crystal	space group	system	method	remark	result
Sc6O	P-31m	-1.5% uniaxial strain along [0001]	HSE	without LO-TO splitting	highest Γ-point phonon frequency 346 cm^-1
MgCdHg2SeTe3	Cm	-	r2SCAN-L	-	hole effective mass mh* harmonically averaged over directions 0.155 m_0; energy relative to the composition-weighted average of MgCd3SeTe3 and MgHg3SeTe3 in their Cm forms -1.942 meV atom⁻¹
RbCs3S2	P-4m2, #115	pressure: 0.5 GPa	r²SCAN	-	calculated smallest direct gap 2.369 eV
SrNa2SbF	P4/mmm, #123	-	LDA	-	V/N 21.8 Å³/atom